DFT results

GdOH in R-3m (on the lattice of AcOH) was studied in GAM, where its magnetization M equals 2.33 μB/atom.
Ba3Tb2O5Cl2 in I4/mmm (+1.2% biaxial strain in the (110) plane) was studied in GGA-PBEsol, where its magnetization M equals 1.00 μB/atom.